## C (Fd-3m), substitutional Zn impurity (Zn_C), 0 charge state, total spin 1, close to C2v
PBEsol on HSE06 geometries results
sum of C atomic spin populations: 1.75 electrons
sum of Zn atomic spin populations: 0.25 electrons

## m-HfO2, C replacing O paired with Y replacing Hf (C_O–Y_Hf), +2 charge state, spin-1/2, at the O site with 3 Hf neighbors at an average distance of 2.08 Å, near-C1 symmetry
DD-PBE0 on HSE06 geometries results
sum of C atomic spin populations: 0.54 electrons
sum of Hf atomic spin populations: 0.17 electrons
sum of O atomic spin populations: 0.29 electrons
sum of Y atomic spin populations: 0.00 electrons

## beta-Ga2O3 (C2/m), C on O's site next to a vacancy of O, charge -1, spin 1/2, on the O site with 3 Ga at a mean 1.91 Å and the O site with 4 Ga at a mean 2.01 Å, about Cs symmetry
HSE results
remark: this charge is never the stable one
sum of C atomic spin populations: 0.05 electrons
sum of Ga atomic spin populations: 0.63 electrons
sum of O atomic spin populations: 0.32 electrons

## 4H-SiC, Cl replacing C paired with Sc replacing Si (Cl_C–Sc_Si), 4H phase, net charge +1, total spin 1/2, k sites of the carbon and silicon sublattices, approximate point group Cs
r²SCAN on HSE06 geometries results
sum of C atomic spin populations: 0.24 electrons
sum of Cl atomic spin populations: 0.02 electrons
sum of Sc atomic spin populations: 0.00 electrons
sum of Si atomic spin populations: 0.73 electrons

## monoclinic ZrO2, C replacing O paired with Mg replacing Zr (C_O–Mg_Zr), +1 charge state, spin-1/2, at the O site with 3 Zr neighbors at an average distance of 2.09 Å, near-C1 symmetry
HSE results
remark: this charge is never the stable one
sum of C atomic spin populations: 0.54 electrons
sum of Mg atomic spin populations: 0.08 electrons
sum of O atomic spin populations: 0.25 electrons
sum of Zr atomic spin populations: 0.14 electrons

## zinc-blende InP (F-43m), C on P's site next to P on In's site, charge 0, spin 1/2, about Cs symmetry
DD-PBE0 on HSE06 geometries results
sum of C atomic spin populations: 0.05 electrons
sum of In atomic spin populations: 0.20 electrons
sum of P atomic spin populations: 0.74 electrons

## HfZrO4 (Pc), C on O's site next to Y on Hf's site, polar orthorhombic phase, Hf and Zr in alternate (001) planes, charge 0, spin 1/2, on the O site with 2 Hf and 2 Zr at a mean 2.19 Å, about C1 symmetry
HSE results
remark: this charge is never the stable one
sum of C atomic spin populations: 0.66 electrons
sum of Hf atomic spin populations: 0.07 electrons
sum of O atomic spin populations: 0.23 electrons
sum of Y atomic spin populations: 0.03 electrons
sum of Zr atomic spin populations: 0.01 electrons